Calculated properties

transition-state theory on HSE06-D3(BJ)//r2SCAN+rVV10 run on a-SiO2 with an OH site density of 4.1 sites/nm², reaction RuCpEt(CO)2 → Ru(C5H5)Et(CO)* + CO (RuCpEt(CO)2 = dicarbonyl(cyclopentadienyl)(ethyl)ruthenium) at a full inhibitor layer of (dimethylamino)trimethylsilane (bound by SiMe3(NMe2) + H* → SiC3H9* + C2H7N; 2.8 per nm²), less one molecule per cell,, A = 1.45 nm², P = 10 Pa (remark: not checked against measurements; one patch of a glass that a learned potential made; the slab has a lower form; with estimated vibrations) finished: log10 of the site-normalised net rate (s⁻¹) at 150 °C, parallel reactions not considered = -21.6, log10 of the site-normalised net rate (s⁻¹) at 250 °C, parallel reactions not considered = -17.7, log10 of the site-normalised net rate (s⁻¹) at 350 °C, parallel reactions not considered = -15.0
transition-state theory on r2SCAN+rVV10 run on bare TiN(100) surface, reaction Ru(tmm)(CO)3 → Ru(tmm)(CO)2* + CO* (Ru(tmm)(CO)3 = tricarbonyl(trimethylenemethane)ruthenium) at a full inhibitor layer of aniline (bound by aniline → C6H6N* + ½ H2; 4.5 per nm²), less one molecule per cell,, A = 1.78 nm², P = 10 Pa (remark: not checked against measurements; from a constrained structure, not a true saddle; the product can fall back, so it assumes a further step that takes 1 s; with estimated vibrations) finished: log10 of the site-normalised net rate (s⁻¹) at 150 °C, parallel reactions not considered = -14.8, log10 of the site-normalised net rate (s⁻¹) at 250 °C, parallel reactions not considered = -14.6, log10 of the site-normalised net rate (s⁻¹) at 350 °C, parallel reactions not considered = -14.4
transition-state theory on ωB97M-V//r2SCAN+rVV10 run on a-Si3N4 surface bearing 4.3 NH2 groups and 4.3 NH groups per nm², reaction [C4H7O2]* + Ru(EtCp)2 → EtCp* + [C4H7O2]Ru(EtCp) (Ru(EtCp)2 = bis(ethylcyclopentadienyl)ruthenium) at a full inhibitor layer of butanoic acid (bound by nPrCOOH + NH2* → C4H7O2* + NH3; 4.3 per nm²), less one molecule per cell,, A = 1.16 nm², P = 10 Pa (remark: not checked against measurements; from a constrained structure, not a true saddle; its edge-sharing tetrahedra may be unusually reactive; one patch of a glass that a learned potential made; the final products' energy is unknown; the slab has a lower form; with estimated vibrations) finished: log10 of the site-normalised net rate (s⁻¹) at 150 °C, parallel reactions not considered = -55.5, log10 of the site-normalised net rate (s⁻¹) at 250 °C, parallel reactions not considered = -45.2, log10 of the site-normalised net rate (s⁻¹) at 350 °C, parallel reactions not considered = -38.1
transition-state theory on r2SCAN+rVV10 run on pristine Pt(111), reaction MoCl5 → MoCl5* (between the inhibitors) at a full inhibitor layer of trimethoxy(propyl)silane (bound by Si(nPr)(OMe)3 → SiC6H15O3* + ½ H2; 1.8 per nm²), A = 1.67 nm², P = 10 Pa (remark: not checked against measurements; from a constrained structure, not a true saddle; the adsorbed precursor is ionized, so this holds only at about one per cell; the inhibitors move aside, over an unknown barrier; the product can fall back, so it assumes a further step that takes 1 s; the top may be a constrained point on the way into the layer; with estimated vibrations) finished: log10 of the site-normalised net rate (s⁻¹) at 250 °C, parallel reactions not considered = 2.7, log10 of the site-normalised net rate (s⁻¹) at 400 °C, parallel reactions not considered = -0.4, log10 of the site-normalised net rate (s⁻¹) at 550 °C, parallel reactions not considered = -2.8
transition-state theory on rev-vdW-DF2//r2SCAN+rVV10 run on pristine W(110), reaction C3H9Si* + H2O → C3H10OSi + H* at a full inhibitor layer of chlorotrimethylsilane (bound by SiMe3Cl → SiC3H9* + Cl*; 2.0 per nm²), A = 1.48 nm², P = 10 Pa (remark: r2SCAN+rVV10 missed its lab check on layers' densities and losses; a higher saddle may lie on the way; includes a rearrangement of the surface; with estimated vibrations) finished: log10 of the site-normalised net rate (s⁻¹) at 150 °C, parallel reactions not considered = -5.6, log10 of the site-normalised net rate (s⁻¹) at 250 °C, parallel reactions not considered = -2.0, log10 of the site-normalised net rate (s⁻¹) at 350 °C, parallel reactions not considered = 0.2, log10 of the site-normalised net rate (s⁻¹) at 450 °C, parallel reactions not considered = 0.7
transition-state theory on r2SCAN+rVV10 run on bare Mo(110), reaction Mo(NMe2)4 → C8H23MoN4* + H* (by C-H scission; Mo(NMe2)4 = tetrakis(dimethylamido)molybdenum) at a full inhibitor layer of butanethiol (bound by BuSH → C4H9S* + ½ H2; 5.9 per nm²), less one molecule per cell,, 1.54 nm² cell, gas at 10 Pa (remark: not checked against measurements; a higher saddle may lie on the way; a product has no bond to the surface, and might desorb; an unconfirmed saddle; its electronic state is in doubt; with estimated vibrations) finished: log10 of the site-normalised net rate (s⁻¹) at 150 °C, parallel reactions not considered = -37.4, log10 of the site-normalised net rate (s⁻¹) at 250 °C, parallel reactions not considered = -31.2, log10 of the site-normalised net rate (s⁻¹) at 350 °C, parallel reactions not considered = -27.1
transition-state theory on optB88-vdW//r2SCAN+rVV10 run on Cu2O(100) model of the Cu native oxide, with 5.6 bridging OH sites per nm², reaction O-[C3H9Si]* + MoCl5 → O-MoCl4* + [C3H9Si]Cl at a full inhibitor layer of (dimethylamino)trimethylsilane (bound by SiMe3(NMe2) + H* → SiC3H9* + C2H7N; 2.8 per nm²), less one molecule per cell,, A = 1.43 nm², P = 10 Pa (remark: not checked against measurements; an unconfirmed saddle; other bonds change too; with estimated vibrations) finished: log10 of the site-normalised net rate (s⁻¹) at 250 °C, parallel reactions not considered = -7.2, log10 of the site-normalised net rate (s⁻¹) at 400 °C, parallel reactions not considered = -2.8, log10 of the site-normalised net rate (s⁻¹) at 550 °C, parallel reactions not considered = -1.4
transition-state theory on r2SCAN+rVV10 run on amorphous Al2O3 with 7.2 OH per nm², reaction O-H* + WF6 → O-WF5* + HF at a full inhibitor layer of acetic acid (bound by AcOH + OH* → C2H3O2* + H2O; 5.4 per nm²), less one molecule per cell,, 1.11 nm² cell, gas at 10 Pa (remark: not checked against measurements; one patch of a glass that a learned potential made; the reference layer relaxed to a lower form; the slab has a lower form; with estimated vibrations) finished: log10 of the site-normalised net rate (s⁻¹) at 250 °C, parallel reactions not considered = -11.7, log10 of the site-normalised net rate (s⁻¹) at 400 °C, parallel reactions not considered = -9.3, log10 of the site-normalised net rate (s⁻¹) at 550 °C, parallel reactions not considered = -7.7